Task: estimate the DFT (r2SCAN) result for the 180° domain wall on (010) in polar orthorhombic (Pca21) ZrO2 (with the tetragonal pattern reversed and the polar layers in register, which is locally Pbca) (remark: not checked against measurements).
Answer: DW motion barrier for a uniform one-step displacement of the whole wall, O confined to its cation tetrahedron 470.1 mJ/m² and polarisation jump ΔP across the wall, oxygen not leaving its cation tetrahedron 103.1 μC cm⁻²

Q: What does DFT (r2SCAN) give for a 180° domain wall of (110) orientation in HfO$_2$ in its polar orthorhombic Pca2_1 structure (tetragonal pattern maintained, no offset between polar layers) (remark: not checked against measurements)?
A: The activation energy for concerted one-step motion of the full wall with oxygen crossing the cation plane is 665.1 mJ/m² and the ΔP across the wall, with O crossing the cation plane is 138.7 μC cm⁻².